Calculated properties

Task: estimate the r2SCAN result for Nb2V2Mo3 (space group C2/m, No. 12).
Answer: mean Bader effective charge QB of Nb 0.26 e, mean Bader effective charge QB of V 0.52 e and mean Bader effective charge QB of Mo -0.52 e

Task: estimate the r2SCAN result for LuMoO4Cl (space group P-1).
Answer: mean Bader effective charge QB of Lu 2.28 e, mean Bader effective charge QB of Mo 2.78 e, mean Bader effective charge QB of O -1.08 e and mean Bader effective charge QB of Cl -0.74 e